r2SCAN with HSE06 band edges predicts that a strontium interstitial in orthorhombic Sr4Ba3O7 (Immm, orthorhombic) (remark: further charges may be stable) has a transition level above valence band (+1/0) of 3.85 eV.

r2SCAN with HSE06 band edges predicts that silicon on the nitrogen site in triclinic TiBa4N4 (P-1, triclinic) (crystallographic site 2i, (x, y, z) = (0.08, 0.64, 0.14)) has a transition level above valence band (0/-1) of 0.85 eV and a transition level below conduction band (0/-1) of 0.82 eV.

HSE06 gives a bismuth vacancy defect in tetragonal BiGaPt2Zr2 (I-42d, tetragonal) a transition level above valence band (+1/0) of 0.53 eV, a transition level below conduction band (+1/0) of 0.72 eV, a transition level above valence band (0/-1) of 0.69 eV, a transition level below conduction band (0/-1) of 0.56 eV, a transition level above valence band (-1/-2) of 0.86 eV and a transition level below conduction band (-1/-2) of 0.39 eV.

HSE06 predicts that sulfur on the phosphorus site in cubic Sn2Ag3Si3P6 (I-43m, cubic) has a transition level above valence band (+1/0) of 0.28 eV, a transition level below conduction band (+1/0) of 0.23 eV, a transition level above valence band (0/-1) of 0.46 eV and a transition level below conduction band (0/-1) of 0.05 eV.

r2SCAN with HSE06 band edges gives a nitrogen vacancy defect in monoclinic NbCa2N3 (C2/c, monoclinic) (Wyckoff position 8f (0.14, 0.44, 0.06)) (remark: further charges may be stable) a transition level above valence band (+3/+2) of 0.54 eV, a transition level above valence band (+2/+1) of 1.27 eV and a transition level below conduction band (+2/+1) of 0.78 eV.

r2SCAN with HSE06 band edges predicts that Hf on Sr's site in Ruddlesden-Popper Sr2HfO4 (I4/mmm) (remark: further charges may be stable; The perfect crystal gains by a distortion that a defect or a carrier set off in another calculation, so it is probably unstable at 0 K, and these numbers are for the undistorted form; From another starting structure this defect rearranged the whole cell, so a lower form exists, its energies are upper limits, and its levels may be wrong) has a transition level above valence band (+2/+1) of 4.37 eV, a transition level below conduction band (+2/+1) of 0.89 eV, a transition level above valence band (+1/0) of 4.41 eV and a transition level below conduction band (+1/0) of 0.86 eV.

HSE06 gives fluorine on the selenium site in monoclinic HfCu2Te2Se (C2/m, monoclinic) (remark: further charges may be stable) a transition level above valence band (+1/-1) of 0.78 eV and a transition level below conduction band (+1/-1) of 0.10 eV.

r2SCAN+rVV10 with HSE06 band edges predicts that chromium on the antimony site in stibnite (Sb2S3) (4c (0.35, 0.25, 0.97)) has a transition level above valence band (0/-1) of 1.36 eV and a transition level below conduction band (0/-1) of 0.46 eV.

r2SCAN with HSE06 band edges gives aluminum on the titanium site in orthorhombic TiK2O3 (Cmcm, orthorhombic) a transition level above valence band (+1/0) of 1.05 eV.

r2SCAN gives a complex of nitrogen on the oxygen site and fluorine on the oxygen site in alpha-quartz SiO2 (remark: F_O–N_O(0) is lower with its parts further apart) a transition level above valence band (0/-2) of 5.41 eV.

HSE06 gives Zn vacancy in petedunnite (CaZnSi2O6) (C2/c) (remark: further charges may be stable) a transition level above valence band (+2/0) of 0.83 eV and a transition level below conduction band (+2/0) of 5.34 eV.

HSE06 predicts that a nitrogen vacancy defect in non-crystalline N57.14Si42.86 (site-to-site average) (remark: this method failed its lab check in oxides; a learned potential made the glass; the carrier often lies away from the defect) has a transition level above valence band (+2/+1) of 0.15 eV and a transition level below conduction band (+2/+1) of 4.06 eV.

DD-RSH-CAM gives Al on Ge's site in Sn3GeO8 (Immm) (remark: further charges may be stable) a transition level above valence band (+1/0) of 1.60 eV and a transition level below conduction band (+1/0) of 2.60 eV.

HSE06 predicts that fluorine on the sulfur site in tetragonal Ga2CuAsS2 (I-4m2, tetragonal) (remark: further charges may be stable) has a transition level above valence band (+1/-1) of 0.95 eV and a transition level below conduction band (+1/-1) of 0.21 eV.

r2SCAN with HSE06 band edges gives K on Ti's site in anatase TiO2 (I41/amd) a transition level above valence band (+3/+2) of 0.83 eV, a transition level below conduction band (+3/+2) of 2.80 eV, a transition level above valence band (-1/-3) of 1.93 eV and a transition level below conduction band (-1/-3) of 1.71 eV.

DD-RSH-CAM predicts that As vacancy in CdIn4As4Se (R3m) (site 3a at 0 0 0.05) (remark: further charges may be stable) has a transition level above valence band (+3/+1) of 0.22 eV, a transition level below conduction band (+3/+1) of 0.31 eV, a transition level above valence band (+1/0) of 0.53 eV and a transition level below conduction band (+1/0) of 0.00 eV.

r2SCAN with HSE06 band edges predicts that a boron interstitial in orthorhombic NbCsB2O6 (Pmn2_1, orthorhombic) has a transition level above valence band (+3/+2) of 3.11 eV and a transition level below conduction band (+3/+2) of 1.70 eV.

r2SCAN with HSE06 band edges gives sulfur on the oxygen site in triclinic Nb2O5 (P1, triclinic) (Wyckoff site 1a, x = 0.62, y = 0.4, z = 0.85) (remark: further charges may be stable) a transition level above valence band (+2/0) of 2.04 eV and a transition level below conduction band (+2/0) of 1.01 eV.

r2SCAN with HSE06 band edges predicts that a cesium vacancy defect in beta-Cs2I4O11 (4e Wyckoff site, (x, y, z) = (0.12, 0.25, 0.06)) has a transition level above valence band (0/-1) of 0.98 eV and a transition level below conduction band (0/-1) of 3.35 eV.

HSE06 gives a hydrogen interstitial defect in orthorhombic AlGaInSb3 (Imm2, orthorhombic) a transition level above valence band (+1/-1) of 0.56 eV and a transition level below conduction band (+1/-1) of 0.39 eV.

HSE06 predicts that fluorine on the sulfur site in 3R-MoSeS has a transition level above valence band (+1/0) of 0.66 eV, a transition level below conduction band (+1/0) of 0.70 eV, a transition level above valence band (0/-1) of 1.35 eV and a transition level below conduction band (0/-1) of 0.02 eV.

HSE06 predicts that oxygen on the arsenic site in skutterudite CoAs3 (remark: further charges may be stable) has a transition level above valence band (0/-1) of 0.06 eV and a transition level below conduction band (0/-1) of 0.55 eV.

HSE06 predicts that Se on As's site in GeSi2As3 (C2/m) (site 4i at 0.04 0 0.33) has a transition level above valence band (+1/0) of 1.14 eV, a transition level below conduction band (+1/0) of 0.12 eV, a transition level above valence band (0/-1) of 1.16 eV and a transition level below conduction band (0/-1) of 0.09 eV.

HSE06 predicts that P on C's site next to P on C's site in C (Fd-3m) has a transition level above valence band (+2/+1) of 3.11 eV and a transition level below conduction band (+2/+1) of 2.19 eV.

HSE06 predicts that F on Se's site in BiCuPdSe3 (P212121) (site 4a at 0.23 0.13 0.91) has a transition level above valence band (+1/-1) of 0.69 eV and a transition level below conduction band (+1/-1) of 0.31 eV.

DD-RSH-CAM predicts that a copper interstitial in monoclinic TiCu2Se3 (C2/m, monoclinic) has a transition level above valence band (+1/0) of 0.51 eV and a transition level below conduction band (+1/0) of 0.42 eV.

HSE06 predicts that Dy vacancy in DyPtSb (F-43m) (remark: 4f levels left out) has a transition level above valence band (0/-1) of 0.01 eV, a transition level below conduction band (0/-1) of 0.76 eV, a transition level above valence band (-1/-2) of 0.05 eV, a transition level below conduction band (-1/-2) of 0.73 eV, a transition level above valence band (-2/-3) of 0.10 eV and a transition level below conduction band (-2/-3) of 0.67 eV.

r2SCAN with HSE06 band edges gives manganese on the hafnium site in tetragonal Hf3SiO8 (I-42m, tetragonal) (Wyckoff 4d, x = 0, y = 0.5, z = 0.25) a transition level above valence band (-1/-2) of 3.31 eV and a transition level below conduction band (-1/-2) of 3.01 eV.

HSE06 gives an aluminum interstitial in orthorhombic AlY3O6 (Cmc2_1, orthorhombic) a transition level above valence band (+3/+1) of 4.06 eV, a transition level below conduction band (+3/+1) of 2.02 eV, a transition level above valence band (+1/0) of 5.35 eV, a transition level below conduction band (+1/0) of 0.73 eV, a transition level above valence band (0/-1) of 5.43 eV and a transition level below conduction band (0/-1) of 0.65 eV.

r2SCAN with HSE06 band edges gives hydrogen on the oxygen site in monoclinic WO3 (P2_1/c, monoclinic) (4e Wyckoff site, (x, y, z) = (0.04, 0.54, 0.28)) (remark: further charges may be stable) a transition level above valence band (+1/0) of 3.07 eV and a transition level below conduction band (+1/0) of 0.02 eV.

DD-RSH-CAM gives a silicon vacancy defect in orthorhombic CaSrSi (Pnma, orthorhombic) (remark: further charges may be stable) a transition level above valence band (+2/+1) of 0.72 eV and a transition level below conduction band (+2/+1) of 0.09 eV.

HSE06 gives tin on the magnesium site in tetragonal SnMgCu2Te4 (I-4, tetragonal) (remark: further charges may be stable) a transition level above valence band (+2/+1) of 0.34 eV, a transition level below conduction band (+2/+1) of 0.38 eV, a transition level above valence band (+1/0) of 0.63 eV and a transition level below conduction band (+1/0) of 0.08 eV.